Ti2Rh (I4/mmm) by LDA → density of states within about 0.4 eV of the Fermi level 0.609 states/eV per atom
hexagonal As2CuY2(11-20) surface (#194), 6.1 Å film by r2SCAN → work function 3.44 eV
orthorhombic Ba2CdS3 (#62) by mBEEF → calculated widest gap near the Fermi level 2.896 eV, calculated gap between filled and empty levels 2.896 eV
WV2MoSe8 (Cm) by r2SCAN+D3(BJ) → density of states within about 0.4 eV of the Fermi level 0.381 states/eV per atom
tetragonal NbTi (#139) by PBEsol → density of states within about 0.2 eV of the Fermi level 1.778 states/eV per atom
RbSbTe2 (R3m), (11-20) surface, 4.4 Å film by r2SCAN (remark: doubtful: it includes the strain energy of another functional's geometry) → surface energy 0.14 J/m²
GeSb2Se2Te2 (R-3m), (10-11) surface, 7.1 Å film by PBEsol → density of states within about 0.2 eV of the Fermi level 0.365 states/eV per atom
Au2Al (Fm-3m), (110) surface, 17.0 Å film by optPBE-vdW → work function 4.78 eV
orthorhombic Ga8RhSc2 (#65) by r2SCAN → lattice constant a 5.874 Å, lattice constant b 5.875 Å, lattice constant c 10.74 Å
tetragonal FeNiSi2Zr(100) surface (#119), 5.6 Å film by r2SCAN (remark: doubtful) → surface energy 2.36 J/m²
vanadium aluminium carbide MAX phase by PBEsol+DMFT → largest lasting moment of a d shell in the paramagnet 0.130 μB, largest instantaneous moment of a d shell 1.787 μB
WInO4 (C2/m) by HSE06 → mean distance from In to its 6 nearest neighbours 2.143 Å